Calculations on Ce2O2S (P-3m1) with PBEsol yield a net magnetization of 0.40 μ_B/atom.
Calculations on a neutral As-on-Al antisite (site 2 of 2) in AlBAs2 (R3m) (72-atom cell, from the pure elements) with HSE06 (remark: doubtful: it includes the strain energy of another functional's geometry) yield an E_form of 2.31 eV.